LiPbSi [#194]; r²SCAN (remark: without LO-TO splitting); top optical phonon 307 cm⁻¹
Co₂Ge₂Pd₄Si [#6]; PET-OMat-S (machine-learned potential) (remark: without LO-TO splitting); top optical phonon 355 cm⁻¹
ordered Hg₀.₅Zn₀.₅Te [#160], (0001) in-plane biaxial strain of -1.2%; Stillinger-Weber (force field); energy relative to the unstrained cell 2.334 meV/atom; mean in-plane stress, positive in tension -1.004 GPa
INbP [#187]; LDA; density of states within about 0.2 eV of the Fermi level 0.977 states/eV per atom
CoCuNb [#74], (001) in-plane biaxial strain of -1.6%; PET-OMat-S (machine-learned potential); volume 13.1 Å³ per atom
ordered WS₁.₅Se₀.₅ [#11]; GFN1-xTB (tight binding); energy relative to the Pmm2 order 5.083 meV/atom
Cl₂InP₂V [#6]; rev-vdW-DF2; shortest distance from Cl to its first shell of neighbours 2.343 Å; longest distance from Cl to its first shell of neighbours 2.516 Å
C2Si3 [Cm], -2.4% uniaxial strain along [100]; GGA-PBEsol; volume 11.8 Å³ per atom
zinc-blende Sn₀.₅Ge₀.₅; GFN1-xTB (tight binding); volume 28.3 Å³ per atom
rock-salt CTi [#225], at 2.5 gigapascals; rSCAN; density of states within about 0.2 eV of the Fermi level 0.130 states/eV per atom
CuNi₂Sn [#216], at 1.5 gigapascals; PBEsol+SOC; density of states within about 0.2 eV of the Fermi level 0.554 states/eV per atom; mean Fermi velocity 6.152 10⁵ m/s
TiSe2, sheet, +1.2% biaxial strain in its plane; GGA-PBEsol; density of states within about 0.2 eV of the Fermi level 0.285 states/eV per atom; energy relative to the unstrained cell 2.029 meV/atom; mean in-plane stress, positive in tension 0.815 N/m